DFT results

* TiLaI6 in R3, #146: r2SCAN+rVV10 (remark: the magnetic order is undecided) magnetization M 0.1 μB/atom
* PdNiP2S2 in P21, #4: DFT (r2SCAN) magnetization M 0.0 μB/atom
* BaRhAs in P63/mmc: DFT (r2SCAN) magnetization M 0.0 μB/atom
* FeAgRb2Br6 in I4/m, #87: r2SCAN+rVV10 magnetization M 0.0 μB/atom
* BiKF4 in I41/amd, #141: DFT (PBE) magnetization M 0.0 μB/atom
* VAl2BeO6 in P212121, #19: r2SCAN+U (remark: the magnetic order is undecided) magnetization M 0.1 μB/atom
* AlGaGe2Te2 in R3m, #160: DFT (r2SCAN) magnetization M 0.0 μB/atom
* SrFe2Ge2 in C2/m: DFT (r2SCAN) magnetization M 0.0 μB/atom
* SnHgF7 in P1, #1: optB86b-vdW (remark: the magnetic order is undecided) magnetization M 0.1 μB/atom
* TaAgO3 in F-43m, #216: DFT (r2SCAN) magnetization M 0.0 μB/atom
* Zr3Se4S2 in C2/m, #12: DFT (r2SCAN) magnetization M 0.0 μB/atom
* Ta5ZrB4C4 in R-3m, #166: DFT (r2SCAN) magnetization M 0.0 μB/atom
* GaIn2FeO6 in P-6m2, #187: r2SCAN+U magnetization M 0.0 μB/atom
* K2PbGeO4 in R3m: DFT (r2SCAN) magnetization M 0.0 μB/atom
* Cu2SnBr6 in C2/m: HSEsol magnetization M 0.0 μB/atom
* MgRb2SiO4 in Pc, #7: DFT (PBE) magnetization M 0.0 μB/atom